Computed values

r2SCAN ΔSCF on r2SCAN+rVV10 geometries run on amorphous SiO₂ with 4.1 Si-CH₃ groups/nm², N atom (in a molecule with no bond to the surface; bonded to H, N and C; donating an H bond to O) of intact adsorbed benzotriazole, surface coverage 0.69 nm⁻² (remark: not checked against measurements; one small patch, and a learned potential made the glass) finished: core-level N 1s binding-energy shift (relative to N bonded to H, C and N in gaseous benzotriazole) = -1.47 eV, initial-state part of the N 1s shift (relative to N bonded to H, C and N in gaseous benzotriazole) = -0.50 eV, final-state (screening) part of the N 1s shift (relative to N bonded to H, C and N in gaseous benzotriazole) = -0.97 eV